Simulation summary

Q: What does ωB97M(2) with measured sublimation enthalpies give for the reaction MoOCl4(g) + 1/2 CH3CH(CH3)OH(g) → Mo(s) + 3/2 CO(g) + 4 HCl(g) (remark: the same calculation in ωB97M-V missed its lab check)?
A: The ΔH_r at 298 K is 1.85 eV.

Q: What does CCSD(T) with measured sublimation enthalpies give for the reaction Ru(cymene)(tmm)(g) + 28 O3(g) → Ru(s) + 14 CO2(g) + 10 H2(g) + 28 O2(g) (cymene: p-cymene, tmm: trimethylenemethane)?
A: The ΔH_r at 298 K is -100.42 eV.